Within r2SCAN+U+rVV10, cesium thallium tungsten chloride (CsTlWCl₆) in #149 is found to have a principal component of the electric field gradient at the tungsten site of 30.3 ×10²¹ V/m², an asymmetry parameter of the electric field gradient at W of 0.00, a principal component of the electric field gradient at the chlorine site of 12.2 ×10²¹ V/m², an asymmetry parameter of the electric field gradient at Cl of 0.31, a size of the Cl NMR quadrupolar coupling C_Q of 24.1 MHz and a highest zero-field quadrupole resonance frequency of the Cl nuclei of 12.2 MHz.